Simulation summary

formula; system; method; remark; mean ICOHP before the modification step for the back bonds to copper that remain intact, at a lifted surface copper atom bonded to 3 of the added chlorine atoms [eV]; ICOHP_avg of the unbroken back bonds to Cu following modification (raised surface Cu bearing 3 added Cl) [eV]
HCl-adsorbed Cu2O(111) (surface density 14.5 HCl nm⁻², no preadsorbed species); simulation cell with a 1.24 nm² cross-section parallel to the surface; r2SCAN+rVV10; "a rebuilt layer, which a real surface needn't reach; from a provisional projection"; -1.13; -0.52